At the PBEsol on r2SCAN+rVV10 geometries level, perovskite-phase BaTiO3 with Na occupying 2 of the Ba sites and Ta occupying 2 of the Ti sites in 8 formula units (one quasi-random cell, stress-free, space group Cm, pseudocubic axes a ≤ b ≤ c) (remark: not checked against measurements) shows an average BEC of O along a of -3.07 e, a site-averaged b-axis Born effective charge of oxygen of -3.07 e and an avg. O Born effective charge (BEC, cc component) of -2.90 e.
According to PBEsol on r2SCAN+rVV10 geometries, the layered Ruddlesden-Popper perovskite Ca4Ti3O10 ((001) film at 0% biaxial strain, space group P21/c, the ideal Ruddlesden-Popper cell's axes a ≤ b) (remark: not checked against measurements; the Ruddlesden-Popper cell can't hold tilts that may lower it) has an average BEC of O along a of -3.01 e, a site-averaged b-axis Born effective charge of oxygen of -3.01 e and an avg. O Born effective charge (BEC, cc component) of -2.86 e.
According to PBEsol on r2SCAN+rVV10 geometries, rutile TiO2 with 1 Bi for Ti and 1 F for O in 16 formula units (lowest arrangement found, stress-free, space group Fmm2, the ideal rutile cell's axes a ≤ b) (remark: not checked against measurements; the rutile cell can't hold a distortion that may lower it) has an average BEC of O along a of -2.94 e, a site-averaged b-axis Born effective charge of oxygen of -2.94 e, an avg. O Born effective charge (BEC, cc component) of -3.64 e, an average BEC of F along a of -1.76 e, a site-averaged b-axis Born effective charge of fluorine of -1.76 e and an avg. F Born effective charge (BEC, cc component) of -1.80 e.
According to PBEsol on r2SCAN+rVV10 geometries, perovskite-type SrZrO3 co-doped on the Sr sublattice with 1 La and 1 Na per 8 formula units (lowest arrangement found, stress-free, space group Pm, pseudocubic axes a ≤ b ≤ c) (remark: not checked against measurements) has an average BEC of O along a of -2.82 e, a site-averaged b-axis Born effective charge of oxygen of -2.79 e and an avg. O Born effective charge (BEC, cc component) of -2.80 e.
According to PBEsol on r2SCAN+rVV10 geometries, rock-salt-structured SrO with Sr-site Be substitution (4 in 16 f.u.) (one quasi-random cell, stress-free, space group P1, pseudocubic axes a ≤ b ≤ c) (remark: not checked against measurements) has an average BEC of O along a of -2.21 e, a site-averaged b-axis Born effective charge of oxygen of -2.23 e and an avg. O Born effective charge (BEC, cc component) of -2.12 e.
At the PBEsol on r2SCAN+rVV10 geometries level, 16-formula-unit rock-salt MgO supercell with 1 B_Mg and 1 N_O (lowest arrangement found, stress-free, space group Cm, pseudocubic axes a ≤ b ≤ c) (remark: not checked against measurements) shows an average BEC of O along a of -1.95 e, a site-averaged b-axis Born effective charge of oxygen of -1.97 e, an avg. O Born effective charge (BEC, cc component) of -1.97 e, an average BEC of N along a of -2.57 e, a site-averaged b-axis Born effective charge of nitrogen of -1.99 e and an avg. N Born effective charge (BEC, cc component) of -1.99 e.